Simulation summary

compound; case; functional; remark; bulk modulus K (VRH) [GPa]; arithmetic mean of the Voigt and Reuss shear moduli [GPa]
polar orthorhombic HfO2 (space group Pca2_1) with 12.5% of the cations replaced by La and 6.25% by W; stress-free, one quasi-random Hf26La4W2O64 cell; r2SCAN; not checked against measurements; 162; 82